DFT results

According to HSE06, Hg3TeS2 [Cc, #9] has a calculated Eg^dir of 0.12 eV.
According to HSE06, NaTa3O8 [Ibam, #72] has a calculated Eg^dir of 4.44 eV and a calculated band gap in the presence of spin-orbit coupling of 4.26 eV.
According to HSE06, LiLa(CN2)2 [P2_1/m, #11] has a calculated Eg^dir of 4.37 eV.
According to HSE06, Rb2GeS3 [C2/m, #12] has a calculated Eg^dir of 3.49 eV and a calculated band gap in the presence of spin-orbit coupling of 3.41 eV.
In the lab, Ca2SnS4 (Pnma) shows a density of 2.9256 g/cm³ (orthorhombic, calculated from X-ray cell). In the lab, Ca2SnS4 (orthorhombic) shows a band gap of 2.32 eV. At the HSE06 level, olivine-type Ca2SnS4 shows a calculated Eg^dir of 3.52 eV, a calculated band gap in the presence of spin-orbit coupling of 3.50 eV, a D_calc of 2.87 g/cm3 and an energy relative to competing phases of -17 meV atom⁻¹.
According to HSE06, CdGa4Sb4S [R3m] has a calculated Eg^dir of 0.76 eV.
According to HSE06, KMgAs [P4/nmm, #129] has a calculated Eg^dir of 1.95 eV, a calculated band gap in the presence of spin-orbit coupling of 1.83 eV, a D_calc of 2.84 g/cm3 and an energy relative to competing phases of -119 meV atom⁻¹.
As measured, CdS (F-43m) has a band gap of 2.5 eV (cubic, direct) and a density of 4.82 g/cm³ (cubic). According to HSE06+D3, zinc-blende CdS [F-43m] has a calculated Eg^dir of 2.19 eV, a D_calc of 4.89 g/cm3 and an energy relative to competing phases of -378 meV atom⁻¹.
According to HSE06, SrGa2As2O7 [R32, #155] has a calculated Eg^dir of 5.53 eV, a calculated band gap in the presence of spin-orbit coupling of 5.39 eV, a D_calc of 4.15 g/cm3 and an energy relative to competing phases of -5 meV atom⁻¹.
At the HSE06 level, CaHg2Se3 [Imm2, #44] shows a calculated Eg^dir of 1.24 eV.
At the HSE06 level, Mg2SnSe4 [Pnma, #62] shows a calculated Eg^dir of 2.37 eV and a calculated band gap in the presence of spin-orbit coupling of 2.24 eV.
According to HSE06, Ti3GeO8 [Amm2, #38] has a calculated Eg^dir of 3.24 eV and a calculated band gap in the presence of spin-orbit coupling of 3.24 eV.
According to PBE0, Al2HfO5 [Cmcm, #63] has a calculated Eg^dir of 7.57 eV, a D_calc of 5.87 g/cm3 and an energy relative to competing phases of 87 meV atom⁻¹.
At the r2SCAN+U+rVV10 level, IrP2 (iridium diphosphide) [P2_1/c, #14] shows a calculated Eg^dir of 1.66 eV.
According to HSE06, Sn5W8O22 [P6_3/m, #176] has a calculated Eg^dir of 2.40 eV.
At the r2SCANh level, Ag2ZnSiTe3S [Cm] shows a calculated Eg^dir of 1.16 eV, a calculated band gap in the presence of spin-orbit coupling of 1.02 eV, a D_calc of 5.50 g/cm3 and an energy relative to competing phases of 78 meV atom⁻¹.